HSE06 (partly with r²SCAN force constants) + T-matrix and Boltzmann transport predicts that Mg replacing C (MgC) in 4H-CSi (4H polytype, quasi-cubic (k) C site, charge +2, 2 unpaired electrons, Mg relaxed off the site, no free-carrier scattering, 1e20 defects/cm³) (remark: the same calculation in r2SCAN missed its lab check on dopants that give free carriers; the defect's scattering is probably a little low; leaves out scattering by the defect's spin or reorientation; may not be converged in the phonon mesh; from a small supercell, whose images affect the defect strongly) has an in-plane (⊥ c) lattice thermal conductivity at 300 K of 166 W/m·K and a lattice contribution to the thermal conductivity in the c direction at 300 K of 160 W/m·K.